Calculated properties

Crystal, Space group, Case, Theory, Remark, Result
hcp Re, "P6₃/mmc, hexagonal", r2SCAN-relaxed structure, r2SCAN + Boltzmann transport with a constant mean free path, this method missed its lab check; the lattice has imaginary phonons at 295 K in one or more functionals, weak-field ordinary Hall coefficient at 295 K with the magnetic field along the a axis 0.181 ×10⁻¹⁰ m³/C; ordinary weak-field Hall coefficient at 295 K with the field along the c axis (negative for electron-like carriers) 1.12 ×10⁻¹⁰ m³/C; orientationally averaged weak-field ordinary Hall coefficient at 295 K 0.495 ×10⁻¹⁰ m³/C
bixbyite In₂O₃, "Ia-3, cubic", "Fe_In center, charge +2, spin 3/2, on the In site with 6 O at a mean 2.18 Å, about S6 symmetry, nucleus: In with 6 O at 2.10 to 2.33 Å, 3.33 Å from the atom with the most spin, mean of 6 alike", HSE06 hybrid DFT, the isotropic part lacks core polarization, isotropic hyperfine coupling constant a_iso for ¹¹⁵In 18.7 MHz; ¹¹⁵In dipolar hyperfine coupling T (A∥ = A_iso + 2T) 1.75 MHz
diffusion of the Al self-interstitial in bulk θ-CuAl2, -, -, RPBE+D4, "the same calculation in r2SCAN missed its lab check; the defect's lowest form includes an antisite, and might come apart", activation barrier for migration 0.89 eV
"freestanding ZrO₂ membrane with (101) faces and 2 cation layers, derived from the tetragonal P42/nmc polymorph", -, "Miller indices referred to a 3.6 × 3.6 × 5.2 Å cell, 4 H₂O adsorbed per 45 Å² surface cell on each side", one-shot HSE06 on r2SCAN+rVV10 orbitals and geometries, not checked against measurements, "energy with respect to the bulk monoclinic (P21/c) phase and isolated H₂O at 0 K -51.5 meV per cation; relative energy of the parent bulk polymorph, referenced to bulk monoclinic P21/c 96.6 meV per cation"
amorphous SiO₂ with 4.1 Si-CH₃ groups/nm², -, "surface O atom (bonded to Si, and to Al of the adsorbate; 0.5 Å below the adsorbate-free surface's top heavy atom) beside reacted AlEt3 (split into C4H10Al (on O) and C2H5 (on Si)), coverage = 0.69/nm2", r2SCAN+rVV10, "one small patch, and a learned potential made the glass; other products may be lower", length of the O–Si bond 1.61 angstrom; length of the O-Al bond to the adsorbed species 1.70 angstrom
gaseous W(vinyl)Cl5, -, name: pentachloro(vinyl)tungsten, binary-encounter-Bethe (BEB) theory on Hartree-Fock orbitals with an ωB97M-V threshold, not checked against measurements; Hartree-Fock's electronic state may differ from DFT's, σ_max (total electron-impact ionization) 23.3 Å²; position of the maximum in the electron ionisation cross-section 73 eV
single gas-phase pair of neutral C and Zr atoms, -, "pair energy minus the sum of the isolated-atom energies, lowest state found", scalar-relativistic r2SCAN, not checked against measurements, E_int at R = 0.125 Å 11119.9 eV; E_int at R = 0.15 Å 8024.0 eV; E_int at R = 0.2 Å 4682.6 eV; E_int at R = 0.25 Å 3036.2 eV; E_int at R = 0.3 Å 2033.0 eV; E_int at R = 0.35 Å 1392.6 eV
pre-reactive complex for gas-phase ligand exchange between TaF₅ and SiH₂Cl₂ to form TaHF₄ and SiHCl₂F, -, spin multiplicity 1, ωB97X-D3(BJ), -, Ta-F internuclear distance for the bond broken in going from reactants to products 1.90 angstrom; Mayer bond order (MBO) of the Ta–F bond cleaved during the reaction 0.92; Si-H internuclear distance for the bond broken in going from reactants to products 1.47 angstrom; Mayer bond order (MBO) of the Si–H bond cleaved during the reaction 0.95; r(Ta–H) for the bond made in the reaction 3.68 angstrom; Mayer bond order (MBO) of the Ta–H bond created during the reaction 0.00
gas-phase reaction CoHF → Co + HF, -, -, ωB97M-V//PBE0-D3(BJ), not checked against measurements, "heat of reaction at 298 K (ΔH, negative if exothermic) 145.9 kJ/mol; Gibbs free energy of reaction at 298 K and 1 bar 113 kJ/mol; Gibbs free energy of reaction at 500 K and 1 bar 91 kJ/mol; Gibbs free energy of reaction at 700 K and 1 bar 69 kJ/mol"
non-crystalline In-Ga oxide of metal composition In:Ga = 1:5, -, "O atom (bonded to 1 In and 2 Ga; 3.48 Å from the defect) at an O vacancy holding one H (charge -1; as H on metal; the missing O was bonded to 3 Ga; nearest metals Ga at 1.9 Å, Ga at 2.0 Å, Ga at 2.6 Å, Ga at 3.2 Å and Ga at 3.4 Å)", HSE06 on r2SCAN geometries, "such values missed their lab check; a learned potential made the glass; metals trap two of the electrons, and in HSE06 such forms are almost never as stable as charge +1", ¹⁷O quadrupolar coupling constant C_Q 5.72 MHz
the reaction Ti(NH2)Cl4* → Ti(NH)Cl4* + H* on N/Ti-terminated TiN(100), -, -, RPBE//rev-vdW-DF2, this method puts whole depositions too far uphill, energy of reaction with all species adsorbed separately 0.80 eV
CdI2-type HfS₂, -, Alᵢ center, HSE06 + a hydrogenic model with r2SCAN's band mass, a lower state may be missing; this method missed its lab check, transition level ε(+3/+2) measured from the VBM 1.61 eV; transition level ε(+3/+2) measured down from the CBM 0.22 eV; transition level ε(+2/+1) measured from the VBM 1.74 eV; transition level ε(+2/+1) measured down from the CBM 0.10 eV; transition level ε(+1/0) measured from the VBM 1.81 eV; donor ionization energy (+1/0) 0.02 eV
the reaction Rh(CH3)(PF3)2* → Rh(PF3)2* + CH3* on Al/Rh-terminated RhAl(110), -, -, harmonic transition-state theory on RPBE//rev-vdW-DF2, -, "decadic logarithm of the forward rate coefficient in s⁻¹ at 200 °C 11.5; decadic logarithm of the forward rate coefficient in s⁻¹ at 300 °C 11.7; decadic logarithm of the forward rate coefficient in s⁻¹ at 400 °C 11.8; log10(k_rev/s⁻¹) at 300 °C, per site at unit coverages 6.4"
reaction of the HF₂⁻ anion with Al(OH)₂(H₂O)–NHAl(OH)₂(H₂O) (model compound for AlN) that cleaves the Al–N linkage in water, -, "3 additional explicit waters, etchant concentration 1 mol/L, via initial coordination of the entering group to the metal", r2SCAN-D4/SMD//B3LYP-D4, "this method missed its lab check; includes the metal's uptake of water; the metal may hold too few waters; forms with a further bridge, which can be much lower, were left out", "ΔG of the reactant complex vs. separated reactants (25 °C) -15.8 kJ/mol; G(TS1) − G(separated reactants) for Al–F formation at 25 °C 11.5 kJ/mol; free-energy difference at 25 °C (first intermediate, with the bond intact and a non-water entering group attached to the metal, minus separated reactants) -41.7 kJ/mol; G(TS2) − ΣG(isolated reactants) for the Al–F bond-forming step at 25 °C -1.0 kJ/mol; Gibbs free energy of the second intermediate (bond intact, new non-water ligand on the metal) relative to the separated reactants at 25 °C -70.7 kJ/mol; ΔG‡ for Al-N bond cleavage via TS3 measured from the separated reactants at 25 °C -28.0 kJ/mol"
diamond cubic Si, Fd-3m, "interstitial Fe next to interstitial H, charge +1, spin 1, about Cs symmetry, nucleus: Fe with 9 Si at 2.30 to 2.83 Å, part of the defect and with the most spin", PBEsol on HSE06 geometries, "transition-metal guests' couplings missed their lab check; the orbital term is left out, and may be large", ⁵⁷Fe isotropic HFC constant -12.2 MHz; anisotropic ⁵⁷Fe hyperfine coupling constant b (A∥ = a + 2b) -3.24 MHz
gas-phase dissociative ionization e⁻ + Mo(iPrCp)H2 → Mo(iPrCp)H⁺ + H + 2 e⁻, -, -, r2SCAN-D4//ωB97X-D3(BJ), not checked against measurements; a ground state's spin is unsure, "E_th (thermochemical, 0 K) 8.83 eV"
rhombohedral BaTiO3, R3m, "Hf on Ti's site, with the pure elements as reservoirs", HSE06 hybrid DFT, a hybrid suits this metal reservoir poorly; not checked against measurements, "defect formation energy with E_F halfway between the VBM and CBM -1.01 eV; favoured charge state with the Fermi energy at the middle of the band gap 0.00 e; E_f(q = 0, E_F = E_VBM) -1.01 eV"
near-interface Si dangling bond with three O neighbours in SiO₂ on the polar 4H-SiC surfaces, -, "4.6 Å into the amorphous SiO2 from interface 1, the Si face, (0001), of 4H-SiC against SiO2, total charge 0, reaction: Si-H + HCl → Si-Cl + H2", r2SCAN meta-GGA, one path at one site in one model; the products have a lower arrangement; only H's modes are counted; not checked against measurements, "zero-point energy correction to the forward activation energy, with hydrogen -0.075 eV; change in forward barrier height due to zero-point energy, deuterated -0.053 eV; ZPE correction to the reverse activation energy (H) 0.030 eV; ZPVE correction to the reverse reaction barrier with D 0.021 eV; zero-point energy of the products minus that of the reactants, with hydrogen -0.105 eV; ZPE(final state) − ZPE(initial state), D isotope -0.074 eV"
WHBr/W(110) adsorption system, -, -, r2SCAN+rVV10//rev-vdW-DF2, the same calculation in rev-vdW-DF2 missed its lab check, formation energy using bulk tungsten and the gas-phase HBr molecule as references -1.85 eV
"SrTiO₃ perovskite (1 Y replacing Ti, 1 H interstitial, 8-f.u. cell)", -, "lowest-energy config. found, stress = 0, SG P1, pseudocubic a ≤ b ≤ c", DFT (PBEsol), the same calculation in PBEsol on the r2SCAN+rVV10 structure missed its lab check, a-axis high-frequency permittivity ε_∞ 5.52; optical dielectric constant along the b axis 5.30; electronic (ion-clamped) permittivity along c 5.20
Σ5 (310)[001] symmetric tilt grain boundary in CsCl-type IrAl, -, -, r2SCAN meta-GGA, not checked against measurements, work of separation 3.67 J/m^2
Sc-substituted wurtzite AlN (50% cation-site substitution), -, "zero pressure, one Al₂₄Sc₂₄N₄₈ SQS, single-domain state", r2SCAN+rVV10, -, "33 component of the piezoelectric stress tensor e 3.94 C m⁻²; 31 component of the piezoelectric stress tensor e -0.94 C m⁻²; 15 component of the piezoelectric stress tensor e -0.12 C m⁻²; substrate-clamped piezoelectric coefficient (e31,f) -5.43 C m⁻²"
the gas-phase dissociative ionization e⁻ + MoMeF5 → MoMeF4 + F⁺ + 2 e⁻, -, -, ωB97M-V//ωB97X-D3(BJ), not checked against measurements, "E_th (thermochemical, 0 K) 20.53 eV"
the reaction Me-amd* + O* → CH3NC(CH3)NCH2* + OH* on Ir(111), -, "Me-amd: N,N'-dimethylacetamidinate", rev-vdW-DF2, this method missed its lab check, activation barrier with respect to the separately adsorbed reactants 1.26 eV